First-principles data

Formula & Space group & System & Theory & Ionisation energy [eV] \\
\hline
Gd4Hf3O12 & P-1 & (1-20)-oriented surface, terminated by O over O, O and O, from the bulk band edges & DFT-r2SCAN & 6.3 \\